Calculations on the reaction Mo(MeCp)(CO)2(NO) → Mo(MeCp)(CO)(NO)* + CO* (Mo(MeCp)(CO)2(NO) = dicarbonyl(methylcyclopentadienyl)(nitrosyl)molybdenum) on bare TiN(100) (1.16 nm² cell, gas at 10 Pa) with transition-state theory on rev-vdW-DF2//r2SCAN+rVV10 (remark: this method missed its lab check on sticking probabilities; the product can fall back, so it assumes a further step that takes 1 s; with estimated vibrations) yield a log10 of net reaction events per site per second at 150 °C, disregarding competing reactions of -7.6, a log10 of net reaction events per site per second at 250 °C, disregarding competing reactions of -6.1, a log10 of net reaction events per site per second at 350 °C, disregarding competing reactions of -5.1 and a log10 of net reaction events per site per second at 450 °C, disregarding competing reactions of -5.3.

With r2SCAN+rVV10, we obtain for the removal of one surface atom as AlBr3(g) on (0001) surface of AlN, three quarters of its topmost aluminum atoms capped by NH2 and the remainder by NH3, after exchanging 9.0 NH2 per square nanometer for bromine (1.00 nm² supercell) (remark: not checked against measurements; a rebuilt layer, which a real surface needn't reach; an upper bound; the polar slab has an unscreened field) an energy of removal at the most favourable site found, using surface ligands where any are needed of 0.91 eV.

With r2SCAN on HSE06 geometries, we obtain for Sc on Hf's site in monoclinic HfO2 (P21/c) (charge 0, spin 1/2, about C1 symmetry, nucleus: Hf with 7 O at 2.03 to 2.21 Å, 2.14 Å from the atom with the most spin) (remark: a lower, rearranged state exists; the isotropic part lacks core polarization) a ¹⁷⁷Hf isotropic hyperfine parameter a_iso of -17.8 MHz and an axial part (A∥ − A_iso)/2 of the ¹⁷⁷Hf hyperfine tensor of -0.66 MHz.

With rev-vdW-DF2//r2SCAN+rVV10, we obtain for the etch step (*Si)(*SiH)SiCl2 → the surface without it + SiCl2(g) (SiCl2 leaving; once the site has reacted with 1 HCl) on Si(110) with a single hydrogen atom chemisorbed on each first-layer silicon atom (cell area 1.25 nm²) (remark: r2SCAN+rVV10 missed its lab check on barriers) a forward barrier height ΔE‡ of 1.38 eV and a reverse barrier height measured from the adsorbed product state of 0.63 eV.

With HSE06 (partly with r2SCAN force constants) + T-matrix and Boltzmann transport, we obtain for a Fe interstitial (Fe(i)) in ZnInGaO4 (indium gallium zinc oxide) (R3m, #160) (modeled as ordered, 1 x 10^20 defects per cm^3 of charge +3 and 5 unpaired spins, ignoring phonon scattering by free carriers, mean over all directions) (remark: the same calculation in r2SCAN missed its lab check on dopants that give free carriers; the defect's scattering is probably a little low; leaves out scattering by the defect's spin or reorientation; the real, disordered material conducts heat much less well; probably a little high, from the phonon mesh) a lattice thermal conductivity reduction at 300 K of 36 % and an extra thermal resistivity at T = 300 K of 22 m K/kW.

With RPBE on rescaled rev-vdW-DF2 geometries, we obtain for the (111) face of rhodium with one copper atom incorporated substitutionally in its first atomic layer (remark: the same calculation in rev-vdW-DF2 missed its lab check on pure metals) a substitutional energy of Cu at the Rh site (μ_Cu and μ_Rh from the pure solids) of -0.04 eV and a seg. energy (ref. like site at depth 4.3 Å, negative favors this site) of -0.49 eV.

Calculations on Y on Si's site in alpha-quartz SiO2 (P3221) (charge 0, spin 1/2, about C1 symmetry, nucleus: O with 2 Si at 1.60 to 1.61 Å, 2.6 Å from the atom with the most spin) with r2SCAN on HSE06 geometries yield an e²qQ/h for ¹⁷O of -4.89 MHz and a spin density integrated over the atom's Voronoi cell of 0.058 electrons.

Calculations on atomic F adsorbed on Si-terminated IrSi(011) (axes b < a < c) precovered with 5.7 F per nm² (supercell area of 1.57 nm²) with rev-vdW-DF2 (remark: the surface itself rearranges; an adsorbed state may be short-lived) yield a nearest-neighbour F_ads–Si_surf distance of 1.61 Å.

With r2SCAN with HSE06 band edges, we obtain for an As-on-Si substitution (As(Si)) in GeSi3 (P-4m2, #115) (ordered alloy, Wyckoff position 2g with 2 Si and 2 Ge neighbors at an average distance of 2.38 Å) (remark: a further charge may be stable; this method missed its lab check) a maximum stable charge state of 1 e and a lowest stable defect charge state of 0.00 e.

With hybrid DFT (HSE06), we obtain for a vacancy of C in 4H-SiC (P63mc) (4H polytype, charge -1, spin 1/2, on the quasi-cubic site of C, about Cs symmetry, nucleus: C with 4 Si at 1.87 to 1.93 Å, 1.93 Å from the atom with the most spin, mean of 2 alike) an isotropic ¹³C hyperfine coupling constant of 40.6 MHz, a b(¹³C) (where A∥ = a + 2b) of 4.98 MHz, a spin density integrated over the atom's Voronoi cell of 0.058 electrons, a N_s↑ − N_s↓ in the atom's PAW sphere of 0.006 electrons and a PAW-sphere p spin population of the atom of 0.025 electrons.

With DFT (r2SCAN), we obtain for Pd2Be (I4/mmm, #139) (r2SCAN lattice parameters and atomic positions) a ballistic conductance per unit area across the (001) plane of 0.756 ×10¹⁵ S/m², a ballistic conductance per unit area across the (100) plane of 0.853 ×10¹⁵ S/m², a ballistic conductance per unit area across the (110) plane of 0.849 ×10¹⁵ S/m², a ballistic conductance per unit area across the (101) plane of 0.830 ×10¹⁵ S/m² and a ballistic conductance per unit area across the (111) plane of 0.852 ×10¹⁵ S/m².

With PBEsol on HSE06 geometries, we obtain for F on O's site in α-quartz GeO2 (P3121) (charge 0, spin 1/2, about C1 symmetry, nucleus: O with 2 Ge at 1.75 Å, 3.33 Å from the atom with the most spin) (remark: this charge is never the stable one) a ¹⁷O isotropic hyperfine coupling constant of -13.6 MHz, an axial component of the ¹⁷O hyperfine tensor, (A∥ − A_iso)/2 of -0.53 MHz, an e²qQ/h for ¹⁷O of -7.41 MHz and a spin density integrated over the atom's Voronoi cell of 0.012 electrons.

With DFT (r2SCAN), we obtain for wurtzite ZnO with Na on 4.17% of the cation sites and Ga on 4.17% of the cation sites (stress-free, one quasi-random Zn44Na2Ga2O48 cell) (remark: not checked against measurements) an electromechanical coupling coefficient k_t² of 8.0 %.

With RPBE, we obtain for Ru(0001) a workfunction of 4.85 eV.

Calculations on antipolar o-Hf0.5Zr0.5O2 (Pbca) with 6.25% Y cation substitution compensated by 1.56% vacancies on the O sublattice (Hf15Zr15Y2O63 SQS supercell, one configuration, matched to the polar phase's (001) plane at +3% biaxial strain, own lowest-energy orientation) with r2SCAN+rVV10 (remark: not checked against measurements) yield a relative energy (polar Pca2_1 film = 0) of -27.4 meV per formula unit.

Calculations on fluorinated anatase TiO2(001), with 4.7 terminal F per nm² with r2SCAN ΔSCF on r2SCAN+rVV10 geometries (remark: its lab check passed, but had no case like this; the real surface's full reconstruction is left out) yield an O 1s core-electron binding energy (CEBE) in the slab interior at ~5 Å depth, referred to vacuum and anchored to one measured line of 536.61 eV.

Calculations on La-doped polar orthorhombic HfO2 (Pca2₁) with La on 12.5% of cation sites and charge-compensating vacancies on 3.12% of O sites (zero stress, one Hf28La4O62 special quasirandom structure (SQS)) with DFT (LDA) (remark: not checked against measurements; the polar phase is strongly distorted) yield a B_VRH of 214 GPa and a modulus of rigidity (Hill average) of 88 GPa.

Calculations on a Zn atom (neighbours O at 1.94, 1.95, 1.98 and 2.18 Å; nearest metal Ga at 2.78 Å; 2.96 Å from the defect) at interstitial H (charge 0; as H on metal; nearest metals Zn at 1.8 Å, Ga at 2.8 Å, Zn at 2.9 Å, Zn at 3.0 Å and Zn at 3.2 Å) in a-InGaZnO (In:Ga:Zn = 1:3:6) with LAK on r2SCAN geometries (remark: a learned potential made the glass; the structure isn't a minimum in HSE06; this form is never the stable one in HSE06) yield a N_s↑ − N_s↓ in the atom's PAW sphere of -0.001 electrons, an atomic p spin population (PAW sphere) of -0.001 electrons and an atomic d spin population ρ_d within the PAW radius of 0.000 electrons.

With r2SCAN + Landauer transport, we obtain for the Ti-doped Σ5 (310)[001] symmetric tilt grain boundary in bcc Mo (substituted for Mo, areal solute concentration 6.37 atoms/nm²) (remark: this method missed its lab check on pure metals' clean boundaries; the solute hardly binds there; the solute's site lies off the boundary plane; may not be converged) an excess specific resistance relative to the clean boundary of 0.269 fΩ m², an ASR (area-specific resistance) of 0.937 fΩ m², a ⟨R⟩, average electron reflection probability of 53.5 % and a G/A (Landauer) of 0.5709 ×10¹⁵ S/m².

With r2SCAN + dilute-defect thermodynamics, we obtain for Ni5Al3 (Cmmm, #65) (off-stoichiometric with 0.2 at% extra Al, axes chosen so that a < b) (remark: this method missed its lab check on diffusion in compounds) a Q_eff for Al vacancy-mediated diffusion, ∥ b, 300 °C (E_f + E_m) of 3.95 eV, a Q_eff for Ni vacancy-mediated diffusion, ∥ b, 300 °C (E_f + E_m) of 2.34 eV and a Q_eff for Ni interstitial-mediated diffusion, ∥ b, 300 °C (E_f + E_m) of 4.42 eV.

Calculations on the impurity-diffusion jump of one palladium atom into a neighboring copper vacancy in Cu (copper) (Fm-3m, #225) (d = 2.53 Å, Δ(x, y, z) = (0, 0.5, 0.5) in fractional coordinates) with r2SCAN + a wind-force scattering model (remark: this method missed its lab check) yield an electron-wind coefficient K = Z*_wind ρ for current along the jump (negative for a push along the electron flow) of -120 uOhm cm.

With HSE06 on r2SCAN+rVV10 geometries, we obtain for the polar Pca2₁ phase of HfO2 with 3.12 cat.% Lu and 3.12 cat.% Ta (zero stress, one Hf30LuTaO64 SQS supercell, coherent switching path through the t-phase) a calculated energy band gap (at the transition state) of 5.63 eV.

With rev-vdW-DF2 on r2SCAN+rVV10 geometries, we obtain for one Cl2 molecule in Si27C18O45H54 supercell representing low-k OSG (SiCOH) with 2 terminal methyls per 3 Si (energetically preferred site in one glass model, centered 2.29 Å from the nearest atom of the unperturbed network, closest approach Cl–O at 2.71 Å) (remark: not checked against measurements; the glass is a bond-switching model; for the intact gas, which may also react with the glass) an E_sol (vs. free gas, < 0 if bound) of -0.42 eV.

With r2SCAN+rVV10, we obtain for the reaction GeH2* → GeH* + H* (decomposition of an adsorbed fragment; the group's H moves to a surface Ge atom that is bonded to its site) bridging neighbouring atoms of two dimers in one row (Si and Si) on otherwise clean pseudomorphic Si0.5Ge0.5(001)-2×1 on Si (−2.0% in-plane strain) (2.36 nm² supercell) (remark: a state with two lone dangling bonds may have a lower, spin-polarized form; one random arrangement of the alloy; other bonds change too) a product-state bond length of the newly formed H–Ge bond of 1.54 Å.

With transition-state theory on HSE06-D3(BJ)//r2SCAN+rVV10, we obtain for the ligand transfer F* + SiCl2(CH3)2 → Cl* + SiFCl(CH3)2, which hands Cl to a top Al atom (originally bonded to 5 F) on α-AlF3(01-12) at the pentacoordinated surface site (1.92 nm² supercell) (remark: r2SCAN+rVV10 missed its lab check on barriers; the products lie above the transition state) a log10 of the reaction rate per free site (s⁻¹) from the gas at 1 Torr and 350 °C of 4.0, a common logarithm of the elementary-step rate constant in s⁻¹ at 150 °C, referenced to the adsorbed state of 7.4, a common logarithm of the elementary-step rate constant in s⁻¹ at 250 °C, referenced to the adsorbed state of 8.3 and a common logarithm of the elementary-step rate constant in s⁻¹ at 350 °C, referenced to the adsorbed state of 8.9.

With rev-vdW-DF2, we obtain for adsorbed CH3CNCH3 on Sc–Si-terminated ScSi(010) (lattice constants ordered c < a < b) (remark: the program warned about an electronic state) a nearest-neighbour C_ads–Sc_surf distance of 2.35 Å, a nearest-neighbour N_ads–Sc_surf distance of 2.14 Å, a C–C bond length in the adsorbate of 1.51 Å and a r_max(C–N), adsorbate-internal bonds of 1.45 Å.

With BEEF-vdW on rescaled rev-vdW-DF2 geometries, we obtain for Ge_Al in RuAl(100) (Al termination, depth 2.8 Å) (remark: the same calculation in rev-vdW-DF2 missed its lab check on pure metals) a substitutional energy of Ge at the Al site (μ_Ge and μ_Al from the pure solids) of 0.74 eV and a seg. energy (ref. like site at depth 5.8 Å, negative favors this site) of 0.16 eV.

With r2SCAN+rVV10, we obtain for monoclinic (P21/c) Hf0.5Zr0.5O2 with Gd on 6.25% of the cation sites and compensating vacancies on 1.56% of the O sites (clamped to the polar phase's (001) plane at -2% biaxial strain, in its own lowest orientation, one quasi-random Hf15Zr15Gd2O63 cell) a mean BEC of Gd of 3.96 e, a mean BEC of Hf of 5.15 e, a mean BEC of Zr of 5.24 e and a mean BEC of O of -2.60 e.

With harmonic transition-state theory on rev-vdW-DF2, we obtain for CH3C(C)C* → CH2C(C)C* + H* on Ni(111) (remark: this method missed its lab check on barriers) a log₁₀ of the forward rate constant k_f (s⁻¹) at 200 °C of 0.1, a log₁₀ of the forward rate constant k_f (s⁻¹) at 300 °C of 2.3, a log₁₀ of the forward rate constant k_f (s⁻¹) at 400 °C of 3.9 and a log10 of the site-normalized backward rate constant in s⁻¹ at unit coverages, 300 °C of 7.3.

With DFT (r2SCAN), we obtain for the Cu adatom on Al/Cu-terminated D513 Cu2Al3(10-10) (bulk-truncated surface, most stable termination) (remark: this method missed its lab check on pure metals' adatoms; its lowest form is Cu on Al's site plus Al adatom; a lower form of the defect may exist; this ideal face wouldn't be stable in equilibrium) a migration energy barrier in the [010] direction of 0.93 eV, a sum of formation and migration energies for diffusion along [010], stoichiometric composition at 300 °C of 1.33 eV, an E_TS − E(lowest metastable state) on the migration path along [010] of 0.55 eV, a migration barrier perpendicular to [010] of 0.77 eV, an E_a of diffusion ⊥ [010], formation energy included, stoichiometric crystal at 300 °C of 1.17 eV and a barrier height for diffusion across [010] (lowest metastable state on the path taken as zero) of 0.39 eV.

With r2SCAN+rVV10, we obtain for non-polar orthorhombic (Pbcn) HfO2 with Ba on 6.25% of the cation sites and compensating vacancies on 3.12% of the O sites (stress-free, one quasi-random Hf30Ba2O62 cell) a Q_Bader(Ba), mean of 1.56 e, a Q_Bader(Hf), mean of 2.72 e and a Q_Bader(O), mean of -1.37 e.

With DFT (r2SCAN), we obtain for MoSi2 (I4/mmm) (C11b structure, under a constant hydrostatic pressure of 8 GPa, in tension along [001], other stresses relaxed, stress and strain counted from the hydrostatic state) (remark: past the first instability in r2SCAN) a lateral strain normal to both the tensile axis and [100] at 12.5% elongation of -2.3 %, a lateral strain normal to both the tensile axis and [100] at 15% elongation of -2.7 %, a lateral strain normal to both the tensile axis and [100] at 17.5% elongation of -3.0 %, a lateral strain normal to both the tensile axis and [100] at 20% elongation of -3.4 %, a lateral strain normal to both the tensile axis and [100] at 22.5% elongation of -3.7 % and a lateral strain normal to both the tensile axis and [100] at 25% elongation of -4.2 %.